Calculated properties

1. initially unpassivated rhodium (100) surface with fluorine adsorbed to an areal density of 27.9 atoms/nm², reaction HF(g) → F(surface) + 1/2 H2(g), 1.15 nm² supercell: rev-vdW-DF2//r2SCAN+rVV10 (remark: r2SCAN+rVV10 missed its lab check; a rebuilt layer, which a real surface needn't reach; its electronic state is in doubt; r2SCAN+rVV10's magnetism here may be an artefact) average reaction energy from zero to this coverage 0.57 eV
2. W GB diffusion in fcc Ir (along the Σ7 (321)[$\bar{1}$11] symmetric tilt GB): PBEsol (remark: the same calculation in r2SCAN missed its lab check) energy barrier for migration along [$\bar{1}$11] of the pair formed by W on an Ir site and an Ir vacancy 1.63 eV, energy barrier for migration along [1$\bar{4}$5] of the pair formed by W on an Ir site and an Ir vacancy 1.63 eV
3. aminated monoclinic HfO$_{2}$(001) bearing 3.8 μ-NH$_{2}$ and 3.8 μ-OH per nm², band of the bend of OH bonded to two Hf and Mo (the higher in wavenumber of 2 such; one mode per cell) at the reacting site after the step N-H* + MoO2Cl2 → N-MoO2Cl* + HCl, 1.1 nm² surface cell: rev-vdW-DF2 (remark: not checked against measurements; the product may have lower forms) out-of-plane IR intensity per cell 0.5 km/mol
4. the gas-phase protolysis TaH3Br2 + H2 → TaH4Br + HBr: ωB97X-D3(BJ) new Ta–H bond length in the first product 1.76 angstrom, Mayer bond order of the new Ta-H bond in the first product 0.97, Hirshfeld atomic charge of tantalum in product 1 0.56 e, H-Br bond length in the second product (bond formed by the reaction) 1.42 angstrom, Mayer's bond order for the new hydrogen-bromine bond in the second-listed product 0.99
5. the aqueous cleavage of the Si-O bond of SiF3-OSiH3 (a cluster model of SiO2) by water, 1 further explicit water, in pure water, associative path: ωB97M-V/C-PCM//B3LYP-D4 (remark: this method missed its lab check) maximum Gibbs energy rise from the reactants or any minimum to a later transition state at 25 °C 62.1 kJ/mol, log10 of the Eyring rate constant per bond (s⁻¹) in pure water at 25 °C 1.9
6. oxygen interstitial (O_i) in the vicinity of the monolayer MoS$_{2}$/a-Al$_{2}$O$_{3}$ interface, 5.5 Å from interface 1 in a-Al$_{2}$O$_{3}$, coordinated by 2 Al and 1 O in the +1 charge state and by 3 Al in the -2 charge state: TASK (remark: one site in one model; a metastable level in HSE06; the glass itself may hold the carrier; its depth differs with its charge; the same calculation in HSE06 missed its lab check) E(0/-1) − E$_{v}$, 1L-MoS$_{2}$ 0.56 eV
7. FSG (SiOF) with 7 at.% F (modeled as Si$_{36}$F$_{8}$O$_{68}$), reaction Si-O + HBr → Si-Br + H-O of one molecule with one Si-O bond, at one 1.62 Å bond picked for a low transition state, with the attacked Si bonded to 1 F and 3 O, and the leaving O to 2 Si at an angle of 122° to the bond, in the product: r2SCAN+rVV10 (remark: the glass is a bond-switching model; the attacked bond doesn't fully break) atoms-in-molecules (AIM) charge on the Si undergoing attack 3.15 e, partial charge (Bader) on the leaving O -1.49 e, Bader effective charge of the Br atom originating from the molecule -0.66 e, Bader effective charge of the H atom that undergoes transfer 0.66 e
8. the gas-phase oxygen transfer Rh(acac)(cod) + N2O → RhO(acac)(cod) + N2, acac: acetylacetonate, cod: 1,5-cyclooctadiene: ωB97X-D3(BJ) new Rh–O bond length in the first product 1.72 angstrom, Mayer bond order of the new Rh-O bond in the first product 1.67, Hirshfeld atomic charge of rhodium in product 1 0.45 e
9. reaction NiCl2* → NiCl* + Cl* on Ni-terminated δ-Ni2Si(100) (axes b < a < c) precovered with 5.7 Cl per nm², supercell area of 1.05 nm²: harmonic transition-state theory on r2SCAN+rVV10//rev-vdW-DF2 (remark: the same calculation in rev-vdW-DF2 missed its lab check on clean surfaces' barriers; the saddle has no imaginary mode on a rigid slab) log10 of the unblocked reaction probability per gas-surface encounter at 300 °C (no blocking by the layer) 0.0
10. elementary step Zn(C$_{2}$H$_{5}$)$_{2}$* → Zn(C$_{2}$H$_{5}$)* + C$_{2}$H$_{5}$* on Mo(110) at an Cl precoverage of 8.0 nm⁻², supercell area of 1.12 nm²: RPBE//rev-vdW-DF2 (remark: the layer rearranges into a higher form than its reference, and a lower one may exist; the saddle has no imaginary mode on a rigid slab; the reactant is unbound in this method, so this means little) intrinsic activation energy of the surface step, from the adsorbed reactant 0.31 eV
11. ZrSiO4 [I41/amd], Ta on Zr's site, in the growth that favours it most, with chemical potentials relative to the elements of -0.56 eV for Ta and -3.28 eV for Zr: r2SCAN with HSE06 band edges (remark: not checked against measurements) formation energy E$_{f}$ of the defect with charge +1 for a Fermi level at the top of the valence band -3.75 eV, formation energy E$_{f}$ of the defect with charge 0 for a Fermi level at the top of the valence band 1.07 eV, formation energy E$_{f}$ of the defect with charge -1 for a Fermi level at the top of the valence band 7.58 eV, defect formation energy at mid-gap -0.53 eV
12. amorphous In-Ga oxide (In:Ga = 1:1), O atom (bonded to 2 In and 1 Ga; 2.61 Å from the defect) at an O vacancy (charge 0; the missing O was bonded to 1 In and 2 Ga; nearest metals Ga at 1.5 Å, In at 1.6 Å, Ga at 2.6 Å, Ga at 3.3 Å and In at 3.4 Å): r2SCAN (remark: not checked against measurements; a learned potential made the glass; with the core hole its sign may differ) O 1s binding energy shift without final-state effects, relative to the O average in the defect-free film 0.32 eV, initial-state oxygen 1s core-electron binding energy minus that of the same atom without the defect 0.32 eV
13. the reactant complex of the gas-phase protolysis Nb(CH3)3Cl2 + CH3OH → Nb(CH3O)(CH3)2Cl2 + CH4, singlet: ωB97M-V//ωB97X-D3(BJ) (remark: not checked against measurements) enthalpy relative to the separated reactants at 298 K -29.1 kJ/mol
14. amorphous In-Ga-Zn-O (In:Ga:Zn = 2:1:2), H atom (neighbours Zn at 1.69 Å (which has 2 O), In at 1.82 Å (4 O); nearest O at 2.58 and 2.73 Å) at an O vacancy with one H 2.2 Å away (charge -1; as H on metal; the missing O was bonded to 2 In and 1 Zn; the metals nearest to the vacant site are Zn at 1.7 Å, In at 2.0 Å, In at 2.4 Å, Zn at 2.9 Å and Ga at 3.5 Å): LAK on r2SCAN geometries (remark: such values missed their lab check, which had only other elements; a learned potential made the glass; metals trap two of the electrons, and in HSE06 such forms are almost never as stable as charge +1) ²H quadrupolar coupling constant (C_Q) 0.065 MHz, η$_{Q}$ 0.42
15. AlF adsorbed on Al-terminated NiAl(100): optB88-vdW//rev-vdW-DF2 (remark: the same calculation in rev-vdW-DF2 missed its lab check) adsorption energy E$_{ads}$ (negative = bound) -2.43 eV, formation energy with Al(s), HF(g) and H$_{2}$(g) as reference states -2.58 eV
16. amorphous In-Ga-Zn oxide (In:Ga:Zn = 1:1:4), O atom (bonded to 1 In and 3 Zn; 3.66 Å from the defect) at interstitial H (charge +1; as a hydroxyl; nearest metals Zn at 2.4 Å, Zn at 2.4 Å, Zn at 2.5 Å, Zn at 2.7 Å and In at 2.7 Å): r2SCAN (remark: such values missed their lab check; a learned potential made the glass) ¹⁷O QCC (C_Q) -2.11 MHz, η$_{Q}$ 0.44
17. SiHF$_{2}$* → SiHF* + F* on Pt(111): harmonic transition-state theory on rev-vdW-DF2 (remark: this method missed its lab check on barriers) log10 of the forward rate constant in s⁻¹ at 200 °C -4.9, log10 of the forward rate constant in s⁻¹ at 300 °C -1.8, log10 of the forward rate constant in s⁻¹ at 400 °C 0.3, log10 of the reverse rate coefficient in s⁻¹ per surface site at 300 °C, for unit coverages of the reacting species 10.8
18. dititanium nitride [P4$_{2}$/mnm, no. 136], sodium diffusing by the vacancy mechanism, replacing titanium, with a titanium-site vacancy as its partner: RPBE on r2SCAN geometries (remark: not checked against measurements) solute–vacancy binding energy (positive = attractive) 0.34 eV
19. gas-phase oxidative addition NbHCp2 + HCl → NbH2Cp2Cl: ωB97X-D3(BJ) (remark: the path may end in a higher isomer of the product) Nb Hirshfeld charge (product) 0.50 e
20. gaseous Co(SiH3)(CO), name: carbonyl(silyl)cobalt: binary-encounter-Bethe (BEB) theory on G0W0 levels//ωB97X-D3(BJ) (remark: not checked against measurements) electron-impact total ionization cross section (TICS) at 70 eV 11.8 Å², electron-impact total ionization cross section (TICS) at 100 eV 11.6 Å², electron-impact total ionization cross section (TICS) at 200 eV 9.71 Å², electron-impact total ionization cross section (TICS) at 500 eV 6.11 Å², electron-impact total ionization cross section (TICS) at 1000 eV 3.84 Å²
21. Ru(hfac)2(CO)2 adsorbed on Ru(0001) precovered with 23.9 B per nm², 1.59 nm² cell, hfac: hexafluoroacetylacetonate: rev-vdW-DF2 (remark: this method missed its lab check on clean surfaces; the search may have missed a lower arrangement of the layer) adsorption energy E$_{ads}$ (negative = bound) -1.19 eV
22. SiH$_{2}$Cl$_{2}$(ad) → SiH$_{2}$Cl(ad) + Cl(ad) on Co/Si-terminated CoSi(100) precovered with 13.7 × 10¹⁴ Si atoms/cm², supercell area of 1.17 nm²: r2SCAN+rVV10//rev-vdW-DF2 (remark: not checked against measurements; the slab's lower magnetic state isn't used) reaction energy at infinite separation of the adsorbed species -1.04 eV
23. molybdenum mononitride [Pnma, no. 62], Pd$_{\mathrm{i}}$ diffusion, b < c < a: PBEsol on r2SCAN geometries (remark: not checked against measurements; the perfect host can distort, which makes this less sure) migration barrier E$_{m}$ (∥ [010]) 2.44 eV, activation energy for migration in three dimensions 2.80 eV, solution energy at the highest saddle point, relative to bulk Pd 10.10 eV, energy cost of the true interstitial over the most stable form, where it replaces a host atom on its site 1.06 eV, direct interstitial hopping barrier (no intermediate substitutional configuration) 2.11 eV
24. amorphous In-Ga-Zn-O (In:Ga:Zn = 1:4:1), O atom (neighbours Ga at 1.86 Å (which has 4 O), Ga at 1.87 Å (4 O), In at 2.18 Å (5 O)), melt-quench model no. 3, without defects, 1 eV smearing, energy calibration from the experimental ZnO peak position: r2SCAN with a full core hole (remark: not checked against measurements; a learned potential made the glass) X-ray absorption cross-section σ at O K-edge peak 1 of 4 1.09 Mb, O K-edge XAS peak cross-section (peak 2 of 4) 1.07 Mb, O K-edge XANES intensity at the top of peak 3 of 4 (as a cross section) 0.96 Mb, σ$_{peak}$ (O K-edge, peak 4 of 4) 0.41 Mb